DFT results

PBEsol on rescaled r²SCAN geometries gives B trapped at a vacancy of N in WN in Pm-3m (B next to 6 W) (remark: not checked against measurements; a site further from the vacancy may bind it more) a binding energy of interstitial B to the vacancy (positive if they attract, without zero-point energy) of 0.00 eV and a binding energy of interstitial B to the vacancy (positive if they attract, with zero-point energy from r2SCAN) of 0.01 eV.